Simulation summary

1. CuPt2La (Cmmm): r2SCAN meta-GGA density of states within about 0.4 eV of the Fermi energy 0.236 states/eV per atom, max. Γ phonon freq. (computed cell) 170.0 cm⁻¹
2. NaRhF6 (R-3): SevenNet-l3i5 (machine-learned potential) atomic volume 16 Å³/atom
3. Hf3S4Te2 (C2/m), under biaxial strain of -2% in the (100) plane: DFT-LDA density of states within about 0.2 eV of the Fermi energy 0.152 states/eV per atom
4. Au2KRbC4 (I4/mmm): rSCAN conduction-band effective mass 0.46 m0
5. Ca2Ag8ZnHg (P-6m2), on the lattice of Sr2Ag8ZnHg: GGA-PBEsol average nearest-neighbor distance 2.837 Å, mean bond length between the Ca site and its 18 nearest neighbours 3.511 Å
6. RhPdZnAl (P4mm): HSE06 hybrid DFT elastic constant C13 143.4 GPa, elastic constant C33 223.9 GPa, elastic constant C44 95.49 GPa, Poisson's ratio from the Hill-averaged bulk and shear moduli 0.319, longitudinal wave speed cL in a polycrystal 5.446 km s⁻¹, polycrystalline transverse sound velocity 2.808 km s⁻¹
7. W2ScCsO8 (P-3m1): r2SCAN meta-GGA wavenumber of the lowest-lying optical phonon at the Brillouin zone centre (negative if imaginary) 16.06 cm⁻¹, relative permittivity εr (electronic contribution, averaged over directions) 2.840, mean long-wavelength refractive index 1.685, double refraction (ne − no) -0.053
8. InAlPAs (Pmm2), -1.5% uniaxial strain along [001]: DFT-LDA E_strained − E_unstrained 1.016 meV per atom, uniaxial stress (+ tensile, − compressive) -0.889 GPa